NbSe4 (P4/mcc)
functional: DFT-r2SCAN
formation energy: -0.60 eV per atom

ordered In0.5Ga0.5O (Amm2)
functional: DFT-r2SCAN
magnetic moment: 0.00 μB per atom

CuZr2O5 (C2)
functional: DFT-r2SCAN
formation energy: -2.92 eV per atom

Mn3RhH (P-4m2)
functional: DFT-r2SCAN
formation energy: -0.21 eV per atom